DFT results

With r²SCAN+rVV10, we obtain for a neutral Bi atom on Si's site in clean strained Si(001)-(2×1), ε∥ = +1.5% (2.44 nm² supercell) (remark: the reference's carrier lies at the surface, so it depends on that one's depth) a mean length of the Bi atom's bonds to the host (in the top atomic layer) of 2.72 Å, a mean length of the Bi atom's bonds to the host (in the second atomic layer) of 2.70 Å, a mean length of the Bi atom's bonds to the host (in the third atomic layer (between the dimer rows)) of 2.68 Å, a mean length of the Bi atom's bonds to the host (in the third atomic layer (under a dimer row)) of 2.85 Å, a mean length of the Bi atom's bonds to the host (in the fourth atomic layer (between the dimer rows)) of 2.67 Å and a mean length of the Bi atom's bonds to the host (in the fourth atomic layer (under a dimer row)) of 2.67 Å.